WMoS2Se2 in P-6m2 by rev-vdW-DF2 -> compression modulus 54 GPa